Computed values

a-SiO2 (4.1 Si-CH3/nm²), C atom (in C2H4O2; bonded to 3 H and C) of reacted acetic acid (turned into C3H7O2 (with CH3 from the slab, on Si)), areal coverage of 0.69 per square nanometer | PBEsol ΔSCF on r2SCAN+rVV10 geometries (remark: its lab check passed, but had no case like this; one small patch, and a learned potential made the glass; other products may be lower) | EB(C 1s) (adsorbate-free surface E_vac = 0, calibrated to one experimental line) 289.57 eV
surface-hydroxylated m-HfO2(-111) (2.3 OH_t and 2.3 OH_br per nm²), C atom (bonded to 2 H, N and C) of intact adsorbed BuNH2, areal coverage of 0.76 per square nanometer | PBEsol ΔSCF on r2SCAN+rVV10 geometries (remark: its lab check passed, but had no case like this) | EB(C 1s) (adsorbate-free surface E_vac = 0, calibrated to one experimental line) 291.01 eV
Mo(110) surface with a 1/2 ML (2×1) oxygen overlayer in threefold sites, C atom (bonded to 2 H and 2 C; C-C 1.52 Å) of intact adsorbed BuSH, areal coverage of 0.89 per square nanometer | r2SCAN ΔSCF on r2SCAN+rVV10 geometries (remark: its lab check passed, but had no case like this; at best metastable, as a reacted form is lower; the hole is probably overscreened in this small cell) | carbon 1s electron binding energy below the Fermi level after calibration against a single experimental peak 284.98 eV